When a neutral Ca vacancy (V(Ca)) in Ra2CaPtO6 (Fm-3m, No. 225) (40-atom cell) is calculated with DFT-r2SCAN, the mean outward NN displacement Δr around the defect is 0.053 angstrom and the max. displacement of host atoms is 0.108 angstrom. When PtNiSi (P4/nmm) is calculated with DFT-r2SCAN, the ΔHf is -0.66 eV/atom. We ran EAM (force field) on the Ag7Cu2 (0001) surface (R-3, No. 148) (13.6 Å film) and found that its surface formation energy is 0.86 J m⁻². We ran DFT-PBEsol on ZrTiSiGeTe2 (Pmm2, No. 25) and found that its density ρ is 6.896 g cm⁻³, its avg. NN distance rNN is 2.740 angstrom, its average distance d_avg from Ge to the 8 nearest atoms is 2.684 angstrom and its average distance d_avg from Si to the 8 nearest atoms is 2.684 angstrom. When a neutral S antisite on the Ni site (S(Ni)) (site 1 of 2) in Ni2GaS3 (Cc, No. 9) (36-atom cell, from the pure elements) is calculated with MACE-MPA-0 (machine-learned potential), the formation enthalpy is 1.82 eV. When Ag3SeF2 (Immm) is calculated with DFT-PBEsol, the lattice parameter a is 3.368 angstrom, the unit-cell parameter b is 5.154 angstrom and the lattice constant c is 11.29 angstrom. When a neutral F interstitial in Ge3PO4F3 (P1) (33-atom cell) is calculated with DFT-HSE06, the max. displacement of host atoms is 0.847 angstrom. When a neutral Al-on-As antisite (next to 1 Al, 1 Ga and 2 In) in In2GaAl3As6 (P31m) (36-atom cell, from the pure elements) is calculated with PET-OMat-S+D3(BJ) (machine-learned potential), the formation enthalpy is 2.62 eV. When the (001) surface of Fe5Ni6Ge (Immm) (15.7 Å film) is calculated with DFT-r2SCAN (remark: doubtful), the spin polarization near the Fermi level is -52.74 %. When an Ir-for-Ag substitution (Ir(Ag)) in chalcopyrite AgInSe2 (1 in 8) is calculated with SCAN+rVV10 (remark: doubtful: the moment doesn't fit the electron count, so bands are partly filled on this k-mesh), the net spin magnetization integrated over the cell is 1.109 μB and the maximum local spin moment is 0.643 μB. We ran DFT-HSE06 on a P-for-O substitution (P(O)) (site 2 of 4) in m-LaVO4 (1 in 16) and found that its energy of substitution is 6.05 eV. When the (111) surface of Sc3Ga (Pm-3m) (10.0 Å film) is calculated with WC (remark: doubtful: it includes the strain energy of another functional's geometry), the surface formation energy is 1.42 J m⁻². When an Ag-for-Pt substitution (Ag(Pt)) in PtCu6 (R-3m, No. 166) (1 in 4) is calculated with MACE-MPA-0 (machine-learned potential), the energy of substitution is 0.83 eV. When MnAlSi (P4/nmm, No. 129) is calculated with DFT-HSE06, the magnetic moment is 0.83 μ_B/atom. We ran DFT-PBEsol on Si substituting for Al (next to 2 P and 2 Sb) in In2AlPSb2 (Cm) (1 in 6) and found that its energy of substitution is 1.33 eV. We ran B3PW91 on 4H-SiC and found that its calculated widest band gap in the vicinity of the Fermi level is 3.731 eV and its calculated HOMO-LUMO gap is 3.731 eV. When SiC (P63mc) is measured, the band gap is 3.25 eV (4H, 300 K).